{"compound": "Co6Fe", "space_group": "C2/m", "system": "(010) surface", "method": "r2SCAN", "remark": "on (010), next to Co and Fe", "Ea(N2* dissociation, r2SCAN) [eV]": 1.74, "r2SCAN E_act for surface dissociation of N2 (gas-phase initial state) [eV]": 1.44, "r2SCAN dissociative adsorption energy of N2 (adjacent fragments) [eV]": -0.52, "r²SCAN transition state energy for dissociative chemisorption of N2 [eV]": 1.436}
{"compound": "Al3Cu4", "space_group": "Pm", "system": "(010) surface", "method": "r2SCAN", "remark": "on the CuAl side of (010), next to Al and Cu", "Ea(N2* dissociation, r2SCAN) [eV]": 0.45, "r2SCAN dissociative adsorption energy of N2 (adjacent fragments) [eV]": -0.92}
{"compound": "SnSc5", "space_group": "Cmcm", "system": "(010) surface", "method": "r2SCAN", "remark": "on (010), next to Sc", "Ea(N2* dissociation, r2SCAN) [eV]": 0.00, "r2SCAN dissociative adsorption energy of N2 (adjacent fragments) [eV]": -7.81}
{"compound": "CrTiAs", "space_group": "P-62m", "system": "(11-21) surface", "method": "r2SCAN", "remark": "on the CrAs side of (11−21), next to Cr and Ti", "Ea(N2* dissociation, r2SCAN) [eV]": 0.90, "r2SCAN dissociative adsorption energy of N2 (adjacent fragments) [eV]": -4.42, "r²SCAN transition state energy for dissociative chemisorption of N2 [eV]": -1.022}
{"compound": "Y4BSe3", "space_group": "Cmmm", "system": "(201) surface", "method": "r2SCAN", "remark": "on (201), next to B and Y", "Ea(N2* dissociation, r2SCAN) [eV]": 0.11, "r2SCAN dissociative adsorption energy of N2 (adjacent fragments) [eV]": -3.91}
{"compound": "Zn3RuSc2", "space_group": "R-3m", "system": "(10-11) surface", "method": "r2SCAN", "remark": "on the second side of (10−11), nearest to Sc and Zn", "Ea(N2* dissociation, r2SCAN) [eV]": 1.27}
{"compound": "Zr2HfO", "space_group": "Pnna", "system": "(210) surface", "method": "r2SCAN", "remark": "on (210), next to Hf and Zr", "Ea(N2* dissociation, r2SCAN) [eV]": 0.26, "r2SCAN dissociative adsorption energy of N2 (adjacent fragments) [eV]": -7.83}
{"compound": "L12 Ni3Fe", "system": "(111) surface", "method": "r2SCAN", "remark": "on (111), next to Fe and Ni", "Ea(N2* dissociation, r2SCAN) [eV]": 2.05, "r2SCAN E_act for surface dissociation of N2 (gas-phase initial state) [eV]": 1.83, "r2SCAN dissociative adsorption energy of N2 (adjacent fragments) [eV]": 0.96, "r²SCAN transition state energy for dissociative chemisorption of N2 [eV]": 1.826}